Computed values

Calculations on BaCuF4 (Cmc2_1) (+1% uniaxial strain along [100]) with PBEsol yield a DOS near EF (about ±0.4 eV) of 0.317 states/eV per atom and a strain-induced change in total energy of 0.330 meV/atom. Calculations on F6Li2Zr (P-31m) (+0.5% biaxial strain in the (0001) plane) with PBEsol yield a lowest zone-centre optic mode frequency (negative when imaginary) of 161.1 cm^-1, an average electronic part of the relative permittivity of 2.359, a zero-frequency electronic refractive index (directional average) of 1.536 and a birefringence (ne − no) of 0.009. With MACE-MPA-0 (machine-learned potential), we obtain for Mg2ZnO3 (P-6m2) (-1.2% uniaxial strain along [1-100]) a strain-induced change in total energy of 0.405 meV/atom and a longitudinal stress in uniaxial tension (+) or compression (−) of -0.928 GPa. Calculations on AsIn5NP3 (Cc) (Cc order with 42% unlike pairs) with GFN1-xTB (tight binding) yield a cell volume per atom of 24.6 Å³ per atom. With PBEsol, we obtain for La2O2Se (P-3m1) (-2% uniaxial strain along [0001]) an electron effective mass m* of 0.84 m₀. Calculations on AgF4Li (P2_1/c) (+4.5% uniaxial strain along [100], other dimensions held) with PET-MAD-S 1.6+D3(BJ) (machine-learned potential) yield a strain-induced change in total energy of 7.119 meV/atom and a longitudinal stress in uniaxial tension (+) or compression (−) of 3.584 GPa. With PBEsol, we obtain for CoTa2 (I4/mcm) a DOS near EF (about ±0.2 eV) of 0.822 states/eV per atom, a Drude ħω_p (rms average over x, y and z) of 3.744 eV, an intraband plasma energy for polarisation parallel to the basal plane of 3.772 eV, a free-carrier plasma energy in the c direction of 3.688 eV, a ⟨ρλ⟩ (orientational average) of 12.38 10⁻¹⁶ Ω m² and a basal-plane ρλ of 12.40 10⁻¹⁶ Ω m². With PET-OMat-S (machine-learned potential), we obtain for CN2Ti3 (Immm) a lowest zone-centre optic mode frequency (negative when imaginary) of 236.2 cm^-1.